DFT results

DD-r2SCANH with spin-orbit coupling predicts that Ag₄CuI₅ (P-1, triclinic) has a DD-r²SCANH Eg(min. direct) − Eg(fundamental) of 0.00 eV.

DD-r2SCANH with spin-orbit coupling gives Sr₃TiGeO₇ (I4mm, tetragonal) a DD-r²SCANH Eg(min. direct) − Eg(fundamental) of 0.41 eV.

DD-r2SCANH with spin-orbit coupling gives LiInSeS (F-43m) a DD-r²SCANH Eg(min. direct) − Eg(fundamental) of 0.00 eV.

DD-r2SCANH with spin-orbit coupling predicts that V₂Mo₂O₁₁ (P1, triclinic) has a DD-r²SCANH Eg(min. direct) − Eg(fundamental) of 0.37 eV.